CCHC* → CHC* + C* on N/Rh(111) (N precoverage = 6.0 nm⁻²), 1.01 nm² cell by harmonic transition-state theory on r2SCAN+rVV10//rev-vdW-DF2 (remark: the same calculation in rev-vdW-DF2 missed its lab check on clean surfaces' barriers; the layer has a lower arrangement that the search missed; the slab's lower magnetic state isn't used) → log₁₀ of the forward rate constant kf (s⁻¹) at 200 °C -2.7, log₁₀ of the forward rate constant kf (s⁻¹) at 300 °C 0.2, log₁₀ of the forward rate constant kf (s⁻¹) at 400 °C 2.2, log10 of the reverse reaction rate per site in s⁻¹ at unit coverages and 300 °C 4.7
reaction SiCH3* → CH3* + Si* on Sc/Si-terminated ScSi(010) (axes c < a < b) by harmonic transition-state theory on rev-vdW-DF2 (remark: this method missed its lab check on barriers) → log₁₀ of the forward rate constant kf (s⁻¹) at 200 °C 8.2, log₁₀ of the forward rate constant kf (s⁻¹) at 300 °C 9.3, log₁₀ of the forward rate constant kf (s⁻¹) at 400 °C 10.0, log10 of the reverse reaction rate per site in s⁻¹ at unit coverages and 300 °C 5.5
Al–N(CH₃)₂ bond cleavage in Al(N(CH₃)₂)(C₂H₅)* to Al(C₂H₅)* + N(CH₃)₂* on the Al-terminated (110) surface of D023-ZrAl₃ by harmonic transition-state theory on optB88-vdW//rev-vdW-DF2 (remark: the same calculation in rev-vdW-DF2 missed its lab check on barriers) → log₁₀ of the forward rate constant kf (s⁻¹) at 200 °C 6.0, log₁₀ of the forward rate constant kf (s⁻¹) at 300 °C 7.4, log₁₀ of the forward rate constant kf (s⁻¹) at 400 °C 8.3, log10 of the reverse reaction rate per site in s⁻¹ at unit coverages and 300 °C 6.8
SiH₂Cl₂(ads) → SiH₂Cl(ads) + Cl(ads) on Si-terminated Mo₃Si(110), CO-precovered at 3.0 nm⁻², 1.35 nm² cell by harmonic transition-state theory on RPBE//rev-vdW-DF2 (remark: an adsorbed state may be short-lived; it may split as it lands) → log₁₀ of the forward rate constant kf (s⁻¹) at 200 °C 8.6, log₁₀ of the forward rate constant kf (s⁻¹) at 300 °C 9.3, log₁₀ of the forward rate constant kf (s⁻¹) at 400 °C 9.8
reaction H2* → 2 H* on Al-terminated γ-TiAl(110) precovered with 8.8 H per nm², 1.37 nm² cell by harmonic transition-state theory on optB88-vdW//rev-vdW-DF2 (remark: the same calculation in rev-vdW-DF2 missed its lab check on clean surfaces' barriers) → log₁₀ of the forward rate constant kf (s⁻¹) at 200 °C 0.6, log₁₀ of the forward rate constant kf (s⁻¹) at 300 °C 2.2, log₁₀ of the forward rate constant kf (s⁻¹) at 400 °C 3.3, log10 of the reverse reaction rate per site in s⁻¹ at unit coverages and 300 °C 2.5, log10 of the reactive sticking coefficient at 300 °C, neglecting site blocking by the layer -8.8
reaction Ru(dmbd)(CO)3* → Ru(CO)3* + dmbd* on Al-terminated RuAl(100) precovered with 6.2 CH3 per nm², 1.61 nm² cell, dmbd: 2,3-dimethylbutadiene by harmonic transition-state theory on rev-vdW-DF2 (remark: this method missed its lab check on clean surfaces' barriers; a lower path may have been missed; DFT didn't follow the whole path; may be too fast, as any rise to the separated fragments isn't counted) → log₁₀ of the forward rate constant kf (s⁻¹) at 200 °C -1.6, log₁₀ of the forward rate constant kf (s⁻¹) at 300 °C 0.9, log₁₀ of the forward rate constant kf (s⁻¹) at 400 °C 2.6, log10 of the reactive sticking coefficient at 300 °C, neglecting site blocking by the layer -12.2
reaction MoH2Cp2* → MoH2(cyclo[CCHCHCHCH])(Cp)* + H* on Mo(110) precovered with 10.3 CO per nm², 1.75 nm² cell by harmonic transition-state theory on r2SCAN+rVV10//rev-vdW-DF2 (remark: the same calculation in rev-vdW-DF2 missed its lab check on clean surfaces' barriers; an adsorbate's ring lies on the surface, and has nearly left its metal; an adsorbed state may be short-lived; the barrier may be far too high, as the path may not begin at the reactant's lowest pose; may be too fast, as any rise to the separated fragments isn't counted) → log₁₀ of the forward rate constant kf (s⁻¹) at 200 °C 1.4, log₁₀ of the forward rate constant kf (s⁻¹) at 300 °C 3.6, log₁₀ of the forward rate constant kf (s⁻¹) at 400 °C 5.1
reaction Al(acac)I2* → AlI2* + acac* on Al/Cu-terminated η2-CuAl(001) (axes b < c < a), acac: acetylacetonate by harmonic transition-state theory on optB88-vdW//rev-vdW-DF2 (remark: the same calculation in rev-vdW-DF2 missed its lab check on barriers) → log₁₀ of the forward rate constant kf (s⁻¹) at 200 °C 6.1, log₁₀ of the forward rate constant kf (s⁻¹) at 300 °C 7.8, log₁₀ of the forward rate constant kf (s⁻¹) at 400 °C 8.9, log10 of the reverse reaction rate per site in s⁻¹ at unit coverages and 300 °C 10.2, log10 of the reaction probability per gas-surface collision at 300 °C 0.0
reaction Ru(EtCp)(dmpd)* → Ru(CH3C(CH)CHC(CH2)CH3)(EtCp)* + H* on Ru(10-15) precovered with 5.9 O per nm², 1.69 nm² cell, dmpd: 2,4-dimethylpentadienyl by harmonic transition-state theory on RPBE//rev-vdW-DF2 (remark: the layer rearranges into a higher form than its reference, and a lower one may exist; the search may have missed a lower arrangement of the layer; may be too fast, as any rise to the separated fragments isn't counted) → log₁₀ of the forward rate constant kf (s⁻¹) at 200 °C 8.7, log₁₀ of the forward rate constant kf (s⁻¹) at 300 °C 9.5, log₁₀ of the forward rate constant kf (s⁻¹) at 400 °C 10.1, log10 of the reactive sticking coefficient at 300 °C, neglecting site blocking by the layer -6.2
the reaction CoH* + H* → Co* + H2* on Co/Si-terminated CoSi2(110) by harmonic transition-state theory on r2SCAN+rVV10//rev-vdW-DF2 (remark: the same calculation in rev-vdW-DF2 missed its lab check on barriers; only an estimate, as no saddle converged) → log10 of the forward rate constant in s⁻¹ at 200 °C, per site at unit coverages 9.0, log10 of the forward rate constant in s⁻¹ at 300 °C, per site at unit coverages 9.7, log10 of the forward rate constant in s⁻¹ at 400 °C, per site at unit coverages 10.3, log10 of the reverse reaction rate per site in s⁻¹ at unit coverages and 300 °C 10.9
Ir(CH₂CHCH₂)(CO)₃(a) → Ir(CO)₃(a) + CH₂CHCH₂(a) on oxygen-precovered iridium (111) at 7.4 O nm⁻², 1.61 nm² cell by harmonic transition-state theory on optB88-vdW//rev-vdW-DF2 (remark: the same calculation in rev-vdW-DF2 missed its lab check on clean surfaces' barriers; a ligand is bound by another atom than usual; an adsorbed state may be short-lived; the barrier may be far too high, as the path may not begin at the reactant's lowest pose; a lower path, on which other bonds change too, may exist; may be too fast, as any rise to the separated fragments isn't counted) → log₁₀ of the forward rate constant kf (s⁻¹) at 200 °C -5.5, log₁₀ of the forward rate constant kf (s⁻¹) at 300 °C -2.4, log₁₀ of the forward rate constant kf (s⁻¹) at 400 °C -0.2
splitting of surface-bound CH₃NH₂ into surface-bound CH₃NH and one hydrogen adatom on the molybdenum/silicon-terminated (110) face of tetragonal MoSi₂ by harmonic transition-state theory on r2SCAN+rVV10//rev-vdW-DF2 (remark: the same calculation in rev-vdW-DF2 missed its lab check on barriers) → log₁₀ of the forward rate constant kf (s⁻¹) at 200 °C -1.3, log₁₀ of the forward rate constant kf (s⁻¹) at 300 °C 1.2, log₁₀ of the forward rate constant kf (s⁻¹) at 400 °C 3.0, log10 of the reverse reaction rate per site in s⁻¹ at unit coverages and 300 °C 1.9, log10 of the reaction probability per gas-surface collision at 300 °C -3.6